Calculations on a substitutional carbon impurity at the aluminum site complexed with a substitutional lanthanum impurity at the aluminum site in alpha-aluminum oxide (R-3c) with DFT-HSE06 (remark: C_Al–La_Al(+3) may not be converged; the host may rearrange around C_Al–La_Al(+3)) yield a complex binding energy ((C_Al-La_Al) (q = +3) from C_Al (q = +2) + La_Al (q = +1), > 0 is attractive) of 0.59 eV.
With r2SCAN with HSE06 band edges, we obtain for N on O's site in Mg6ZrO8 (Fm-3m) (site 8c at 0.25 0.25 0.25, in the growth that favours it most) (remark: The perfect crystal gains by a distortion that a defect or a carrier set off in another calculation, so it is probably unstable at 0 K, and these numbers are for the undistorted form) a formation energy in the +1 charge state with the Fermi level at the valence band maximum of 1.55 eV, a formation energy in the 0 charge state with the Fermi level at the valence band maximum of 2.59 eV and a formation energy in the -1 charge state with the Fermi level at the valence band maximum of 4.81 eV.
With r2SCAN with HSE06 band edges, we obtain for the arsenic vacancy in chalcopyrite BeGeAs2 (in the growth that favours it most) a defect formation enthalpy with the Fermi energy at midgap of 2.13 eV.
With DFT-r2SCAN, we obtain for the (110) surface plane of AgZrO(AsO4) (C2/c) (terminated by Ag (out of AgAs), with O, As (out of AgAs) and O beneath, from the bulk band edges) an electron affinity (EA) of 3.84 eV.
With DFT-HSE06, we obtain for the (001) surface of AgHg2GaS4 (I-42m) (ending in half a plane of Hg over 2 S, from the bulk band edges) a VBM depth below vacuum of 5.97 eV.
Calculations on a substitutional barium impurity at the cesium site in CsAgO (I4/mmm) with r2SCAN+rVV10 with HSE06 band edges yield a (+1/0) charge transition level above the VBM of 2.62 eV and a (+1/0) charge transition level below the CBM of 0.12 eV.
Calculations on interstitial copper in open-framework silicon (Si24) (Cmcm) (in the growth that favours it most) with r2SCAN with HSE06 band edges yield a defect formation enthalpy with the Fermi energy at midgap of 1.10 eV.
With DFT-HSE06, we obtain for the (100) surface plane of Sr2CoF6 (P21/c) (F-terminated, with Sr, F and F beneath, from the bulk band edges) a VBM depth below vacuum of 5.92 eV.
Calculations on NaZnP (P4/nmm) with r2SCAN with HSE06 band edges yield a p-type Fermi-level pinning energy relative to the valence band maximum of -0.61 eV and an E_C − E_F at the n-type dopability limit of 0.46 eV.
Calculations on Cu migration by the vacancy mechanism in BaCuScS3 (Cmcm) (charge: 1, path: the easiest) with r2SCAN on a learned potential's paths yield a migration barrier of 2.05 eV.
With r2SCAN with HSE06 band edges, we obtain for a substitutional fluorine impurity at the oxygen site in Ba2Nb2O7 (Cmc21) (site 4a at 0 0.3 0.21) a (+1/0) charge transition level above the VBM of 3.45 eV and a (+1/0) charge transition level below the CBM of 0.81 eV.
With DFT-r2SCAN, we obtain for the neutral oxygen vacancy in cubic perovskite barium bismuthate (O-rich) (remark: Another defect let the crystal relax to a form that is 4 meV per atom lower, so the crystal may be unstable, though in a metal so small a gain may come from the sampling of k-points) an energy of formation of 1.48 eV.
Calculations on the (001) surface of Cu3Sn (I4/mmm) (ending in half a plane of CuSn over 2 Cu) with DFT-r2SCAN yield an isotropic surface stress f (tensile positive) of -1.4 N/m.
With r2SCAN with HSE06 band edges, we obtain for Eu on In's site in In2AlN3 (Cmc21) (remark: further charges may be stable) a number of singly occupied orbitals in the 0 charge state of 6.
With DFT-HSE06, we obtain for N on S's site in Mg3Se2S (Cc) (remark: further charges may be stable) a (+2/+1) charge transition level above the VBM of 0.24 eV, a (+2/+1) charge transition level below the CBM of 3.61 eV, a (+1/0) charge transition level above the VBM of 0.34 eV, a (+1/0) charge transition level below the CBM of 3.51 eV, a (0/−1) charge transition level above the VBM of 0.82 eV and a (0/−1) charge transition level below the CBM of 3.03 eV.
Calculations on a substitutional boron impurity at the carbon site complexed with a substitutional beryllium impurity at the silicon site in 4H-silicon carbide with DFT-HSE06 (remark: B_C–Be_Si(+2) can rearrange into a lower defect; B_C–Be_Si(+2) has rearranged away from the named sites; B_C–Be_Si can rearrange into a lower defect) yield a metastable (+2/+1) charge transition level above the VBM of 1.00 eV and a metastable (+2/+1) charge transition level below the CBM of 2.14 eV.